DFT-r2SCAN predicts that GaZn$_4$Ag (space group No. 15) has an electrons per atom (filled shells, Ga 4p) of 3.3 and a band centre from the Fermi level (filled shells, Ga 4p) of -3.79 eV.